First-principles data

crystal	space group	functional	calculated band gap [eV]
orthorhombic LiAlSi3C4	No. 31	DD-r2SCANH	3.5